First-principles data

At the revTPSS level, a (110)-oriented surface of NaAlSe₂ in I4̄2d (4.7 Å thick film) shows an ionization potential (IP) of 5.60 eV. According to r²SCAN, the (11-20) surface of CaMg5As4 in P-3m1 (6.4 Å film) has an ionization potential (IP) of 4.68 eV. At the vdW-DF3-opt1 level, a (112̄0)-oriented surface of YAgS₂ in P3m1 (4.0 Å thick film) shows an ionization potential (IP) of 5.75 eV. At the AM05 level, a (110)-oriented surface of CsRbTe₃ in Cmc2₁ (13.7 Å thick film) shows an ionization potential (IP) of 3.66 eV. Measurements on MoTe2 (P63/mmc) find an ionisation energy of 4.9 eV ((0001) face, photoemission). At the rVV10 level, a 2D sheet of MoTe₂ (molybdenum ditelluride) in P6₃mc (2-layer-thick film) shows an ionization potential (IP) of 4.98 eV. At the HSE level, a (010)-oriented film of SrYAuSe₃ (thickness ≈ 8 Å, indices referred to the ordered cell, Te substituted for the outermost Se) shows an ionization potential (IP) of 5.59 eV. At the HSE12+SOC level, a (112̄0)-oriented surface of Li₄SrBi₂ in R3̄m (7.2 Å thick film) shows an ionization potential (IP) of 3.98 eV. According to HSE03, a (110)-oriented surface of Ba₂AuP in Fm3̄m (11.0 Å thick film) has an ionization potential (IP) of 3.10 eV. According to r²SCAN, a (100)-oriented surface of RbK₂H₂F in I4/mmm (7.9 Å thick film) has an ionization potential (IP) of 3.38 eV. According to r²SCAN, a (100)-oriented surface of Cs₃H₂F in I4/mmm (8.7 Å thick film) has an ionization potential (IP) of 2.97 eV. According to HISS, a 2D sheet of WMoSSe₃ in P2₁/m (thickness 1 layer) (remark: doubtful) has an ionization potential (IP) of 6.07 eV. According to r²SCAN, a (010)-oriented film of Pb₃Sn₂Se₅ (roughly 9 Å in thickness, a {100} face of the cubic parent, outermost tin substituted with magnesium) has an ionization potential (IP) of 4.48 eV. According to N12-SX, a (112̄0)-oriented surface of MgCd₃STe₃ in P3m1 (4.5 Å thick film) has an ionization potential (IP) of 5.99 eV. According to r2SCAN+rVV10, a (100)-oriented surface of Na₂PtSe₂ in Cmc2₁ (7.4 Å thick film) has an ionization potential (IP) of 4.21 eV. At the AM05 level, a (100)-oriented surface of MgCd₄S₃Te₂ in I4̄m2 (6.5 Å thick film) shows an ionization potential (IP) of 5.21 eV. According to r²SCAN, the (100) surface of VAlO3 in P21/m (14.7 Å film) (remark: not the ground state) has an ionization potential (IP) of 4.99 eV. At the HSEsol level, a (010)-oriented film of Ca₂MnO₄ (dicalcium manganate) (thickness ≈ 14 Å, indices referred to the ordered cell, Pb substituted for the outermost Ca) shows an ionization potential (IP) of 5.82 eV. According to r2SCAN+rVV10, a 2D sheet of SnI₂O₆F₂ has an ionization potential (IP) of 7.64 eV. According to HLE17, a 2D sheet of YZnPS has an ionization potential (IP) of 7.75 eV. At the rev-vdW-DF2 level, a sheet of GeP in P-3m1 (2 layers) shows an ionization potential (IP) of 5.16 eV. At the r²SCAN level, a (100)-oriented surface of SiGe in C2 (slab thickness 12.3 Å, H-passivated) shows an ionization potential (IP) of 4.90 eV. At the vdW-DF level, a (010)-oriented surface of MgHgS₂ in Pmc2₁ (14.0 Å thick film) shows an ionization potential (IP) of 6.05 eV. At the HISS+SOC level, a sheet of ThNI shows an ionization potential (IP) of 6.69 eV. At the GGA-PBEsol level, a (110)-oriented surface of HgZnTe₂ in I4̄2d (13.4 Å thick film) shows an ionization potential (IP) of 5.00 eV.